Computed values

- tetragonal intermetallic ScTa (P4/mmm): MACE-MPA-0 (machine-learned potential) volume 20.2 Å³ per atom
- trigonal ordered AlAs₀.₅P₀.₅ (P3m1), -1.5% isotropic strain within the (101̄0) plane: PBE+D3 lowest optical phonon at the zone centre (negative if imaginary) 81.98 cm⁻¹
- HfTaVC3 (C2/c): PBE density of states within about 0.4 eV of the Fermi level 0.421 states/eV per atom
- orthorhombic antimony selenoiodide (Pnma), -2.4% isotropic strain within the (100) plane: PET-OMAD-S+D3(BJ) (machine-learned potential) energy relative to the unstrained cell 6.772 meV/atom, mean in-plane stress, positive in tension -1.732 GPa
- hexagonal ordered Ta₀.₅Nb₀.₅Co₂ (P6̄m2), +2% isotropic strain within the (0001) plane: PBEsol net magnetic moment 0.31 μB per atom
- orthorhombic intermetallic TaMoRuCo (Pmmm): PET-OMat-S (machine-learned potential) shear modulus (Hill average) 71.46 GPa, Young's modulus (Hill average) 195.0 GPa, Poisson's ratio (Hill average) 0.365, longitudinal speed of sound in a polycrystal 5.177 km/s, transverse speed of sound in a polycrystal 2.390 km/s, elastic Debye temperature 328.7 K
- YRu2Si2 (I4/mmm), at 12 GPa: PBEsol lowest optical phonon at the zone centre (negative if imaginary) 163.2 cm⁻¹
- trigonal NbW₂C₂N (P3m1): LDA formation energy -0.61 eV per atom
- tetragonal ordered Ba₀.₅Ca₀.₅SnO₃ (P4/mmm): PBEsol (remark: doubtful: it includes the strain energy of another functional's geometry) formation energy -2.24 eV per atom
- tetragonal Hf₂SeSF₄ (P4/mmm): HSE06@PBE calculated smallest direct gap 2.285 eV
- rhombohedral ordered Si₃.₅Ge₁.₅C₂ (R3m), -1.5% isotropic strain within the (0001) plane: r2SCAN density of states within about 0.4 eV of the Fermi level 0.226 states/eV per atom
- orthorhombic ordered Ba₀.₅Sr₀.₅ZrO₃ (Amm2): PBEsol longest distance from Zr to its first shell of neighbours 2.109 Å